First-principles data

Compound; Space group; Case; Theory; Remark; Q_eff (E_f + Em) for diffusion via Mo vacancies, ∥ a, 300 °C [eV]; Apparent a-axis diffusion activation energy at 300 °C, Al antisite–vacancy complex mechanism, formation plus migration [eV]; Apparent a-axis diffusion activation energy at 300 °C, Mo antisite–vacancy complex mechanism, formation plus migration [eV]; Q_eff for a-axis diffusion via divacancies at 300 °C, E_f + Em [eV]; Apparent activation energy of a-axis diffusion by the Mo interstitial mechanism at 300 °C, including defect formation and migration [eV]
Al8Mo3; C2/m; 0.2 at.% excess Mo, cell with β = 101°; PBEsol + dilute-defect thermodynamics; "the same calculation in r2SCAN missed its lab check on diffusion in compounds; a lower path may exist"; 7.11; 11.49; 2.84; 7.52; 4.92